amorphous InGaZnO4 of low density (4.75 g/cm³), Ga atom (bonded to 4 O; 2.21 Å from the defect) at interstitial H (charge +1; as a hydroxyl; nearest metals Ga at 2.2 Å, Zn at 2.3 Å, Zn at 2.4 Å, In at 3.1 Å and Ga at 3.1 Å)
functional: r²SCAN
remark: such values missed their lab check; a learned potential made the glass; includes a lasting rearrangement of the glass
quadrupole interaction constant C_Q of the ⁷¹Ga nucleus: 20.0 MHz
EFG asymmetry parameter η: 0.43

amorphous Ga2O3, Ga atom (neighbours O at 1.89, 1.96, 2.04 and 2.07 Å; H at 1.52 Å; nearest metal Ga at 2.86 Å; 1.52 Å from the defect) at interstitial H (charge -1; as H on metal; nearest metals Ga at 1.5 Å, Ga at 2.9 Å, Ga at 2.9 Å, Ga at 3.0 Å and Ga at 3.3 Å)
functional: r²SCAN
remark: such values missed their lab check; a learned potential made the glass; usually not the lowest form at this charge
quadrupole interaction constant C_Q of the ⁷¹Ga nucleus: -45.6 MHz
EFG asymmetry parameter η: 0.43